Computed values

At the optB88-vdW level, Au2InSn [R-3m] (remark: doubtful: it includes the strain energy of another functional's geometry) shows a ΔH_f of -0.06 eV per atom.